Within HSE06, Al2Ga4O9 (P-3c1) is found to have a HSE06 lattice thermal conductivity in the a direction at 300 K from the phonon BTE of 10.90 W/(m K), a κ_lat along the b axis at 300 K from the phonon Boltzmann equation in HSE06 of 10.90 W/(m K), a HSE06 κph(300 K) along the crystallographic c axis from the Peierls–Boltzmann equation of 14.34 W/(m K), a Λ50 at 300 K (phonon BTE, HSE06) of 85.6 nm, an average isotopically pure lattice thermal conductivity at 300 K (BTE, HSE06) of 12.22 W/(m K) and a four-phonon scattering fraction for heat-carrying phonons at 300 K (BTE, HSE06) of 4.7 %. Within r2SCAN, MgLuRbS3 (Cmcm) is found to have a calculated band gap of 3.39 eV. Ti3CO2 (Fddd) was studied in r2SCAN, where its formation energy per atom equals -2.19 eV/atom. Ni2Sr3O5 (Immm) was studied in r2SCAN, where its crystal density equals 5.65 g/cc and its cohesive energy (E_coh) equals 5.13 eV/atom.